barium iridium selenide Ba4IrSe (C2/m, No. 12)
functional: r2SCAN+rVV10
interband ε2 (0.5 eV): 24
interband ε2 (0.75 eV): 17
interband ε2 (1 eV): 10
interband ε2 (1.25 eV): 7.6
interband ε2 (1.5 eV): 4.2
interband ε2 (2 eV): 4.6

scandium silicide Sc5Si3 (P6_3/mcm, No. 193)
functional: r2SCAN meta-GGA
interband ε2 (0.5 eV): 29
interband ε2 (0.75 eV): 21
interband ε2 (1 eV): 22
interband ε2 (1.25 eV): 20
interband ε2 (1.5 eV): 25
interband ε2 (2 eV): 20

Y-Ru-In compound Y3RuIn (Fmmm, No. 69)
functional: r2SCAN meta-GGA
interband ε2 (0.5 eV): 68
interband ε2 (0.75 eV): 48
interband ε2 (1 eV): 36
interband ε2 (1.25 eV): 26
interband ε2 (1.5 eV): 23
interband ε2 (2 eV): 18

Ir-Fe-Al compound Ir2FeAl (P4/mmm, No. 123)
functional: r2SCAN meta-GGA
interband ε2 (3 eV): 22
interband ε2 (5 eV): 8.9

Sr-Pt-Au-Bi compound Sr2Pt3AuBi4 (P-4m2, No. 115)
functional: r2SCAN+rVV10
interband ε2 (0.5 eV): 51
interband ε2 (0.75 eV): 47
interband ε2 (1 eV): 27
interband ε2 (1.25 eV): 24
interband ε2 (1.5 eV): 21
interband ε2 (2 eV): 16

Hf-Ni-Al compound HfNiAl2 (P4/mmm, No. 123)
functional: r2SCAN meta-GGA
interband ε2 (0.5 eV): 30
interband ε2 (0.75 eV): 38
interband ε2 (1 eV): 33
interband ε2 (1.25 eV): 29
interband ε2 (1.5 eV): 24
interband ε2 (2 eV): 18

Sc-Pd-Pt compound ScPdPt6 (P4/mmm, No. 123)
functional: r2SCAN meta-GGA
interband ε2 (0.5 eV): 128
interband ε2 (0.75 eV): 82
interband ε2 (1 eV): 43
interband ε2 (1.25 eV): 35
interband ε2 (1.5 eV): 26
interband ε2 (2 eV): 25

scandium germanide ScGe3 (Cmcm, No. 63)
functional: r2SCAN meta-GGA
interband ε2 (3 eV): 18
interband ε2 (5 eV): 9.1

BaCuAsF (P4/nmm, No. 129)
functional: r2SCAN meta-GGA
interband ε2 (0.5 eV): 1.4
interband ε2 (0.75 eV): 0.81
interband ε2 (1 eV): 0.34
interband ε2 (1.25 eV): 0.42
interband ε2 (1.5 eV): 0.49
interband ε2 (2 eV): 0.89

Y2Ag5Al5 (Pmmm)
functional: r2SCAN meta-GGA
interband ε2 (3 eV): 17
interband ε2 (5 eV): 6.3

La-Ni-Au-Al compound LaNiAuAl2 (P4/nmm, No. 129)
functional: r2SCAN meta-GGA
interband ε2 (3 eV): 9.0
interband ε2 (5 eV): 6.3

Ba2Mg3AgGe4 (P-4m2)
functional: r2SCAN meta-GGA
interband ε2 (0.5 eV): 72
interband ε2 (0.75 eV): 26
interband ε2 (1 eV): 11
interband ε2 (1.25 eV): 6.4
interband ε2 (1.5 eV): 3.9
interband ε2 (2 eV): 7.5